68.3HfO2-24.2La2O3-7.5TiO2 glass (mol%) by r²SCAN with HSE06's shift (remark: a learned potential made the glass) => theoretical Tauc gap energy ET 5.024 eV, index of refraction at 633 nm 2.061
45.2Al2O3-41.3SiO2-13.5B2O3 glass (mol%) by r²SCAN with HSE06's shift (remark: a learned potential made the glass) => theoretical Tauc gap energy ET 6.310 eV, index of refraction at 633 nm 1.578
Hf0.46La0.34Al0.2O1.44N0.2 glass by r²SCAN with HSE06's shift (remark: a learned potential made the glass) => theoretical Tauc gap energy ET 4.233 eV, index of refraction at 633 nm 2.091
85HfO2-15TiO2 glass (mol%) by r²SCAN with HSE06's shift (remark: a learned potential made the glass) => theoretical Tauc gap energy ET 4.396 eV, index of refraction at 633 nm 2.132
Sb35Te37Se28 glass by r²SCAN with HSE06's shift (remark: a learned potential made the glass; this method failed a lab check: Tauc gap, between like materials) => theoretical Tauc gap energy ET 0.841 eV
amorphous Si81Y19 oxynitride with 77% N by r²SCAN with HSE06's shift (remark: a learned potential made the glass) => theoretical Tauc gap energy ET 4.207 eV, index of refraction at 633 nm 2.035
56.1ZrO2-13.4Sc2O3-22HfO2-8.5Al2O3 glass (mol%) by r²SCAN with HSE06's shift (remark: a learned potential made the glass) => theoretical Tauc gap energy ET 5.252 eV, index of refraction at 633 nm 2.093
35.3B2O3-32.8Al2O3-31.9BaO glass (mol%) by r²SCAN with HSE06's shift (remark: a learned potential made the glass) => theoretical Tauc gap energy ET 6.218 eV, index of refraction at 633 nm 1.598
amorphous Al41Sr23Lu19Hf17 oxynitride with 35% N by r²SCAN with HSE06's shift (remark: a learned potential made the glass) => theoretical Tauc gap energy ET 4.007 eV, index of refraction at 633 nm 2.012
51.5SnO2-17In2O3-19.9ZnO-11.7WO3 glass (mol%) by r²SCAN with HSE06's shift (remark: a learned potential made the glass) => theoretical Tauc gap energy ET 2.762 eV, index of refraction at 633 nm 2.089
43.9Al2O3-56.1HfO2 glass (mol%) by r²SCAN with HSE06's shift (remark: a learned potential made the glass) => theoretical Tauc gap energy ET 5.795 eV, index of refraction at 633 nm 1.871
Si30Te70 glass by r²SCAN with HSE06's shift (remark: a learned potential made the glass; this method failed a lab check: Tauc gap, between like materials) => theoretical Tauc gap energy ET 1.255 eV